Task: estimate the HSE06+BSE result for trigonal BTe (#164).
Answer: reflectance at 589 nm 29.57 % and refractive index at 589 nm 3.384